tetragonal CuNiCo (P4/nmm) | DFT-r2SCAN | volume: 10.9 Å³/atom
monoclinic K3SiTe3 (C2/m) | sX-LDA | calculated band gap: 2.10 eV
tetragonal CuSrO2 (P4/mmm), same cell size and shape as SrAgO2 | LAK | density of states within about 0.2 eV of the Fermi level: 0.239 states/eV per atom | mean Fermi velocity: 5.538 10⁵ m/s
rhombohedral WSi4C5 (R3m) | MACE-MPA-0 (machine-learned potential) | volume: 10.9 Å³/atom
rhombohedral Hg3BeTe3S (R3m) | TPSS | mean electron effective mass: 0.06 m_e
orthorhombic GaZr3C (Cmcm) | DFT-PBEsol | density of states within about 0.2 eV of the Fermi level: 0.729 states/eV per atom
tetragonal AlSc2CSn (P4/mmm) | PET-OMAD-S (machine-learned potential) (remark: without LO-TO splitting) | highest zone-center phonon frequency: 749 cm-1
triclinic C12H8N2O4 (P-1), at p = 1 GPa | HSE06+D3 | mean electron effective mass: 0.91 m_e
trigonal PoBiBr (P3m1) | r2SCAN+rVV10 | volume: 35.8 Å³/atom
Sr4ZnCdPb4O2S12 (P-4) | DFT-r2SCAN (remark: doubtful) | hole mass (harmonic mean over directions): 0.480 m_e
MgAl2TiO6 (P-3m1), on the lattice of MgAl2ZrO6 | DFT-HSE06 | calculated smallest direct gap: 1.428 eV
TaRuCu3Pt (Cc) | DFT-HSE06 | calculated band gap: 0.00 eV
orthorhombic La4HF3Cl8 (Imm2), at p = 1.5 GPa | HSE12 | calculated smallest direct gap: 5.925 eV
rhombohedral AuNi2Fe (R-3m) | DFT-r2SCAN | lattice constant a: 2.710 Å | lattice constant c: 24.58 Å | density: 11.79 g/cm³ | mean distance to the nearest neighbour: 2.494 Å | shortest distance from Au to its first shell of neighbours: 2.710 Å | longest distance from Au to its first shell of neighbours: 2.739 Å
monoclinic Mo2V (P21/m) | MS0 | volume: 14.8 Å³/atom
monoclinic InCoY (C2/m) | DFT-HSE06 (remark: doubtful: it relaxed to a cell whose proportions differ from the given one's by over 8%) | elastic Debye temperature: 279.6 K
monoclinic Mo2WS2Se4 (Cm) | r2SCAN+D3(BJ) | hole mass (harmonic mean over directions): 0.829 m_e
AuBiO2 (P63/mmc) | DFT-HSE06 | density: 9.902 g/cm³ | mean distance to the nearest neighbour: 2.107 Å | lattice constant a: 3.725 Å | lattice constant c: 12.22 Å | mean distance from the Au site to its 2 nearest neighbours: 2.013 Å
trigonal MoWSSe2Te (P3m1) | PBEsol+DMFT | largest lasting moment of a d shell in the paramagnet: 0.099 μB | largest instantaneous moment of a d shell: 1.762 μB | mass enhancement of the quasiparticles: 1.032
V3Al (P63/mmc) | SOGGA | calculated band gap: 0.00 eV; vs experiment: V3Al (A15, Pm-3n): band gap = 0 eV (a metal, no gap)
trigonal Mg7BeS6Se2 (P3m1) | PET-MAD-S 1.6 (machine-learned potential) | lowest optical phonon at the zone centre (negative if imaginary): 29.63 cm⁻¹
triclinic C4H8N3O4P (P1) | r2SCAN+D3(BJ) (remark: doubtful) | hole mass (harmonic mean over directions): 4.809 m_e
tetragonal CuPdSrAsSb (P4/nmm) | DFT-PBEsol | elastic constant C44: 27.95 GPa | Poisson's ratio (Hill average): 0.351 | longitudinal speed of sound in a polycrystal: 4.072 km/s | transverse speed of sound in a polycrystal: 1.953 km/s | elastic Debye temperature: 239.2 K
trigonal Ag3NiCo2 (P3m1), +1% isotropic strain within the (0001) plane | DFT-PBEsol | strain normal to the (0001) plane: -0.730 %